crystal, space group, functional, result, measured
tetragonal PbTm₂Se₄, I4̄2d, r²SCAN+rVV10, density 8.42 g/cm³; energy above competing phases 102 meV/atom, "PbTm2Se4 (orthorhombic, Pnma): density = 7.594 g/cm³ (calculated from X-ray cell)"
orthorhombic Rb₂MgO₂, Ibam, r²SCAN, density 3.98 g/cm³; energy above competing phases 3 meV/atom; cohesive energy 3.60 eV/atom, -